Q: What does MACE-MPA-0 (machine-learned potential) give for the neutral Zn vacancy (site 2 of 2) in ordered Mg0.5Zn0.5O (Cmmm) (relative to the pure elements, supercell of 24 atoms)?
A: The formation energy is 3.59 eV.

Q: What does HSE06 give for Bi at the Si position in Au1 Ca5 Si2 (Fmmm) (site fraction 1/8) (remark: doubtful: the average over energy may be far from the value at the Fermi level itself, and can even change the other way)?
A: The electronic DOS in a window of about ±0.4 eV centered on the Fermi energy is 0.422 states/eV per atom.

Q: What does PBEsol give for Mo1 O5 Zr1 (C2/c)?
A: The bulk modulus is 36 GPa.

Task: estimate the PBEsol result for a neutral Y-on-Zn antisite in YScZnIn (F-43m) (32-atom cell).
Answer: electronic DOS in a window of about ±0.4 eV centered on the Fermi energy 0.883 states/eV per atom

Q: What does BLYP give for La at the Ba position in Ba2 Ir3 O9 (I23) (site fraction 1/4)?
A: The electronic DOS in a window of about ±0.4 eV centered on the Fermi energy is 0.586 states/eV per atom.

Task: estimate the HSE06 result for ZrW2MoN2 (P4mm) (remark: doubtful: it includes the strain energy of another functional's geometry).
Answer: ΔE_f -0.10 eV atom⁻¹

Task: estimate the HSE06+D3 result for a sheet of SnS2 (R-3m) (2 layers).
Answer: electron affinity χ 4.93 eV
Experiment gives SnS2 (P-3m1) an electron affinity of 4.16 eV (single crystal, 300 K, slight surface contamination, possible band bending, XPS and IPES).

Task: estimate the GAM result for Au2 U1(10-10) (P6/mmm) (thickness t = 12.4 Å) (remark: not the ground state).
Answer: net spin moment 1.21 μB/atom

Task: estimate the SevenNet-l3i5 (machine-learned potential) result for Se1 Ti3 (I-4).
Answer: ΔE_f -0.72 eV atom⁻¹

Task: estimate the HSE12s result for Ga2 La1 Pd1 Zn1(100) (I-4m2) (thickness t = 8.7 Å).
Answer: E_vac − E_F 3.57 eV

Task: estimate the HSE06 result for Sm1 Te2 Tl1 (R-3m).
Answer: computed E_g 0.00 eV

Q: What does r2SCAN give for Si at the O position in Li1 Nb1 O2 (P63/mmc) (site fraction 1/16)?
A: The cell parameter a is 2.941 Å, the unit-cell edge length c is 11.48 Å, the average bond length at the dopant site (6 nearest neighbors) is 2.568 Å and the volumetric strain based on volume per atom is 13.18 %.